First-principles data

Formula & Symmetry & Case & Method & Result \\
\hline
monoclinic BaCaCrF$_{7}$ & P2/c & at T = 300 K & r2SCAN+U & a-axis phonon thermal conductivity κ$_{ph}$ 1.4 W/(m·K); κ$_{L}$ along b 1.3 W/(m·K); lattice thermal conductivity along [001] 1.2 W/(m·K) \\
triclinic Ca$_{2}$MgFe(CO$_{3}$)$_{4}$ & P$\bar{1}$ & at T = 600 K & r2SCAN+U & a-axis phonon thermal conductivity κ$_{ph}$ 2.5 W/(m·K); κ$_{L}$ along b 2.0 W/(m·K); lattice thermal conductivity along [001] 2.2 W/(m·K) \\
Zr2MoO6 & P-1 & at 300 K & r2SCAN+U & a-axis phonon thermal conductivity κ$_{ph}$ 23 W/(m·K); κ$_{L}$ along b 14 W/(m·K); lattice thermal conductivity along [001] 17 W/(m·K) \\
orthorhombic Nd$_{3}$RuO$_{7}$ & Amm2 & at T = 300 K & r2SCAN & a-axis phonon thermal conductivity κ$_{ph}$ 2.6 W/(m·K); κ$_{L}$ along b 1.6 W/(m·K); lattice thermal conductivity along [001] 1.4 W/(m·K) \\
monoclinic Sr$_{3}$CaIr$_{2}$O$_{9}$ & P2$_{1}$/c & at T = 300 K & r2SCAN & lattice component of thermal conductivity (κ$_{l}$) 2.8 W/(m·K); isotopically pure κ$_{ph}$ 2.8 W/(m·K); lattice contribution to the thermal conductivity with 100 nm grains 2.0 W/(m·K); lattice thermal diffusivity (D$_{lat}$) 1.1 mm²/s; C$_{V}$ 2.55 MJ/(m³ K); heat-capacity-weighted mean anharmonic linewidth relative to frequency (%) 2.5 \\
orthorhombic BiSeI & Pnma & at T = 600 K & r2SCAN+rVV10 & κ$_{L}$ along b 1.0 W/(m·K) \\
La6MnGe2S14 & P3 & at 600 K & r2SCAN & lattice component of thermal conductivity (κ$_{l}$) 1.0 W/(m·K); isotopically pure κ$_{ph}$ 1.0 W/(m·K); lattice contribution to the thermal conductivity with 100 nm grains 0.85 W/(m·K); lattice thermal diffusivity (D$_{lat}$) 0.61 mm²/s; C$_{V}$ 1.71 MJ/(m³ K); heat-capacity-weighted mean anharmonic linewidth relative to frequency (%) 5.3 \\
cubic MgCd$_{3}$S$_{4}$ & P$\bar{4}$3m & at T = 300 K & r2SCAN+rVV10 & lattice component of thermal conductivity (κ$_{l}$) 7.8 W/(m·K); isotopically pure κ$_{ph}$ 8.0 W/(m·K); lattice contribution to the thermal conductivity with 100 nm grains 3.6 W/(m·K); lattice thermal diffusivity (D$_{lat}$) 5.0 mm²/s; C$_{V}$ 1.55 MJ/(m³ K); heat-capacity-weighted mean anharmonic linewidth relative to frequency (%) 1.3 \\
orthorhombic Ga$_{2}$AlN$_{3}$ & Imm2 & at T = 300 K & r2SCAN & lattice component of thermal conductivity (κ$_{l}$) 130 W/(m·K); isotopically pure κ$_{ph}$ 140 W/(m·K); lattice contribution to the thermal conductivity with 100 nm grains 36 W/(m·K); lattice thermal diffusivity (D$_{lat}$) 51 mm²/s; C$_{V}$ 2.50 MJ/(m³ K); heat-capacity-weighted mean anharmonic linewidth relative to frequency (%) 0.33 \\
hexagonal Y$_{3}$CuSiSe$_{7}$ & P6$_{3}$ & at T = 300 K & r2SCAN & lattice component of thermal conductivity (κ$_{l}$) 1.4 W/(m·K); isotopically pure κ$_{ph}$ 1.4 W/(m·K); lattice contribution to the thermal conductivity with 100 nm grains 1.1 W/(m·K); lattice thermal diffusivity (D$_{lat}$) 0.82 mm²/s; C$_{V}$ 1.68 MJ/(m³ K); heat-capacity-weighted mean anharmonic linewidth relative to frequency (%) 2.0 \\
triclinic VP$_{2}$S$_{6}$ & P1 & at T = 600 K & r2SCAN+rVV10 & a-axis phonon thermal conductivity κ$_{ph}$ 4.8 W/(m·K); κ$_{L}$ along b 4.6 W/(m·K); lattice thermal conductivity along [001] 1.7 W/(m·K) \\
YLF (LiYF$_{4}$) & - & at T = 600 K & r2SCAN & a-axis phonon thermal conductivity κ$_{ph}$ 2.7 W/(m·K); κ$_{L}$ along b 2.7 W/(m·K); lattice thermal conductivity along [001] 3.4 W/(m·K) \\